Simulation summary

Q: What does r²SCAN molecular dynamics give for the recoil ejection of H from the surface of H-passivated Si(110) (initially one H per top-layer Si) with HF added at a coverage of 2.4 nm⁻² (kick along the outward normal to the H atom, which has 1 H-Si bond to the surface and lies 0.70 Å below the highest atom, 1.25 nm² cell at 0 K, one trajectory after a recoil of 3.897 eV)?
A: The out-of-plane kinetic energy of the hydrogen atom at 2.07 fs is 2.84 eV, the out-of-plane kinetic energy of the hydrogen atom at 4.71 fs is 1.38 eV, the out-of-plane kinetic energy of the hydrogen atom at 8.57 fs is 0.61 eV and the out-of-plane kinetic energy of the hydrogen atom at 13.94 fs is 0.30 eV.